Simulation summary

crystal  space group  functional  result
Au2 Ni1 Pd2 Pt3  #42  DFT (PBE)  average bond length from Ni to its 12 closest atoms 2.800 Å
Co2 Fe1 Ni2 Pd3  #6  DFT (PBEsol)  average bond length from Ni to its 12 closest atoms 2.587 Å; average bond length from Pd to its 12 closest atoms 2.608 Å